Simulation summary

r2SCAN+rVV10 gives ordered Ba0.5Sr1.5Ni [C2/m] a volume of 38.2 Å³ per atom. r²SCAN gives Ga2Mn6Sn4Zr [P6/mmm] a mean Bader basin volume (Zr) of 16.9 Å³, a mean Bader basin volume (Mn) of 13.7 Å³, a mean Bader basin volume (Ga) of 18.5 Å³ and a mean Bader basin volume (Sn) of 24.3 Å³. r²SCAN predicts that Al2Na3ScSe6 [C2/m] has a theoretical least direct gap of 2.23 eV. r²SCAN predicts that AuGd2LaMg3Pd2 [Amm2] has a nearest neighbours (Mg–Au) of 2.73 Å, a nearest neighbours (Mg–Pd) of 2.87 Å, a nearest neighbours (Gd–Pd) of 3.07 Å and a nearest neighbours (La–Pd) of 3.08 Å.